When orthorhombic hafnium titanium carbide (Hf2TiC3) (space group Immm, #71) is calculated with PET-OMAD-S (machine-learned potential), the ΔH_f is -0.94 eV/atom.

We ran PBE0@PBE on zinc-blende GaN (space group F-43m) (+0.5% uniaxial strain along [111]) and found that its computed bandgap is 3.62 eV. When unstrained GaN (zincblende, F-43m) is measured, the band gap is 3.23 eV (direct, modulated photoreflectance).

We ran DFT (PBE) on cubic tin silicide (SnSi2) (space group Fm-3m, #225) (remark: doubtful: it includes the strain energy of another functional's geometry) and found that its energy relative to the Cm phase is 596.3 meV atom⁻¹.

We ran DFT (PBEsol) on zinc aluminate spinel and found that its ΔH_f is -2.70 eV/atom. In experiments on it, the formation enthalpy is -2071.1 kJ/mol (cubic, 298 K).